With LDA against the same structure, we obtain for the tungsten telluride WTe₂ (R-3m) (compare: structure) an energy in LDA above the lower structure in its try's report of 25 meV per atom.
Calculations on PbCsAsO₄ (Pnma) (compare: structure) with LDA against the same structure yield an energy in LDA above the lower structure in its try's report of 29 meV per atom.
Calculations on CaBe2Ge2-type Ir₂YSi₂ (compare: structure) with LDA against the same structure yield an energy in LDA above the lower structure in its try's report of 27 meV per atom.
Calculations on intermetallic ZrCuZn (Imma) (compare: structure) with LDA against the same structure yield an energy in LDA above the lower structure in its try's report of 63 meV per atom.
With LDA against the same structure, we obtain for FeLiSi₂O₆ (P2₁) (compare: structure) an energy in LDA above the lower structure in its try's report of 106 meV per atom.
With LDA against the same structure, we obtain for the hafnium nickel germanide HfNiGe (Pnma) (compare: structure) an energy in LDA above the lower structure in its try's report of 3 meV per atom.